Computed values

## orthorhombic NiUGe [#62]
DFT (r2SCAN) results
highest magnetic moment on any atom: 2.14 μB
magnetisation μ_0M: 0.00 T
modulus of the electron spin polarization P(E_F): 0.0 %
E(lowest non-FM order) − E(FM): -45 meV per magnetic atom